DFT results

Calculations on triclinic Zn3In2O6 in P1 with DFT-r2SCAN yield an electrons per atom (filled shells, O 2p) of 5.1 and a band centre from the valence band top (filled shells, O 2p) of -2.63 eV.
Calculations on cubic Cs2KCrCl6 in Fm-3m with r²SCAN+U+rVV10 yield an electrons per atom (filled shells, Cs 5p) of 6.0, a band centre from the valence band top (filled shells, Cs 5p) of -5.99 eV, an electrons per atom (filled shells, K 3p) of 6.0, a band centre from the valence band top (filled shells, K 3p) of -11.26 eV, an electrons per atom (filled shells, Cr 3d) of 4.4 and a band centre from the valence band top (filled shells, Cr 3d) of -1.70 eV.
Calculations on trigonal CsPm(SeO4)2 in P-3 with DFT-r2SCAN yield an electrons per atom (filled shells, O 2p) of 4.9 and a band centre from the valence band top (filled shells, O 2p) of -1.79 eV.
With DFT-r2SCAN, we obtain for orthorhombic LaNiN3 in Cmmm an electrons per atom (filled shells, N 2p) of 3.6 and a band centre from the Fermi level (filled shells, N 2p) of -5.03 eV.
Calculations on orthorhombic La5Sn4 in Pnma with DFT-r2SCAN yield an electrons per atom (filled shells, La 5d) of 2.0, a band centre from the Fermi level (filled shells, La 5d) of -1.73 eV, an electrons per atom (filled shells, La 4f) of 0.1, a band centre from the Fermi level (filled shells, La 4f) of -1.11 eV, an electrons per atom (filled shells, Sn 5s) of 1.4 and a band centre from the Fermi level (filled shells, Sn 5s) of -6.91 eV.
Calculations on AuCd-type NbPt with DFT-r2SCAN yield an electrons per atom (filled shells, Nb 4d) of 4.2, a band centre from the Fermi level (filled shells, Nb 4d) of -2.61 eV, an electrons per atom (filled shells, Pt 5d) of 8.8 and a band centre from the Fermi level (filled shells, Pt 5d) of -4.18 eV.
Calculations on tetragonal Sc4Ge2O in I4/mmm with DFT-r2SCAN yield an electrons per atom (filled shells, O 2p) of 4.9 and a band centre from the Fermi level (filled shells, O 2p) of -6.98 eV.
Calculations on rhombohedral NiRh4Ga3 in R-3m with DFT-r2SCAN yield an electrons per atom (filled shells, Ni 3d) of 8.7, a band centre from the Fermi level (filled shells, Ni 3d) of -2.11 eV, an electrons per atom (filled shells, Rh 4d) of 8.4, a band centre from the Fermi level (filled shells, Rh 4d) of -2.84 eV, an electrons per atom (filled shells, Ga 4s) of 1.0 and a band centre from the Fermi level (filled shells, Ga 4s) of -7.78 eV.
Calculations on orthorhombic CeEuPt2Ge4 in Amm2 with DFT-r2SCAN yield an electrons per atom (filled shells, Ge 4p) of 2.7 and a band centre from the Fermi level (filled shells, Ge 4p) of -3.43 eV.
Calculations on CrNi in P4/mmm with DFT-r2SCAN yield an electrons per atom (filled shells, Cr 3d) of 5.1, a band centre from the Fermi level (filled shells, Cr 3d) of -2.09 eV, an electrons per atom (filled shells, Ni 3d) of 8.8 and a band centre from the Fermi level (filled shells, Ni 3d) of -2.17 eV.
With r²SCAN+rVV10, we obtain for triclinic C15H16N5O3 in P-1 an electrons per atom (filled shells, N 2p) of 3.0 and a band centre from the valence band top (filled shells, N 2p) of -5.22 eV.
Calculations on monoclinic CaZrFe2Si2C in Cm with DFT-r2SCAN yield an electrons per atom (filled shells, Zr 4d) of 3.0, a band centre from the Fermi level (filled shells, Zr 4d) of -2.65 eV, an electrons per atom (filled shells, Fe 3d) of 6.9, a band centre from the Fermi level (filled shells, Fe 3d) of -2.40 eV, an electrons per atom (filled shells, Si 3p) of 3.2 and a band centre from the Fermi level (filled shells, Si 3p) of -3.28 eV.
Calculations on trigonal Li3LaBi2 in P-3m1 with DFT-r2SCAN yield an electrons per atom (filled shells, La 5d) of 1.9, an electrons per atom (filled shells, La 4f) of 0.2, a band centre from the valence band top (filled shells, La 4f) of -1.19 eV, an electrons per atom (filled shells, Bi 6s) of 1.7, a band centre from the valence band top (filled shells, Bi 6s) of -10.48 eV and an electrons per atom (filled shells, Bi 6p) of 4.3.
Calculations on YbS2Cl2 in P-1 with r²SCAN+rVV10 yield an electrons per atom (filled shells, Yb 5d) of 1.5, an electrons per atom (filled shells, Yb 4f) of 13.6, a band centre from the Fermi level (filled shells, Yb 4f) of -0.73 eV, an electrons per atom (filled shells, S 3p) of 4.1, a band centre from the Fermi level (filled shells, S 3p) of -3.92 eV and an electrons per atom (filled shells, Cl 3p) of 5.4.
Calculations on orthorhombic Y2Zn3Ge in Fmmm with DFT-r2SCAN yield an electrons per atom (filled shells, Y 4d) of 2.5, a band centre from the Fermi level (filled shells, Y 4d) of -2.14 eV, an electrons per atom (filled shells, Zn 3d) of 9.9, a band centre from the Fermi level (filled shells, Zn 3d) of -7.51 eV, an electrons per atom (filled shells, Ge 4s) of 1.5 and a band centre from the Fermi level (filled shells, Ge 4s) of -8.95 eV.
Calculations on rhombohedral Mg4HfNb3N8 in R-3m with DFT-r2SCAN yield an electrons per atom (filled shells, Hf 5d) of 2.2, a band centre from the Fermi level (filled shells, Hf 5d) of -5.15 eV, an electrons per atom (filled shells, Nb 4d) of 3.2, a band centre from the Fermi level (filled shells, Nb 4d) of -4.67 eV, an electrons per atom (filled shells, N 2p) of 4.4 and a band centre from the Fermi level (filled shells, N 2p) of -4.60 eV.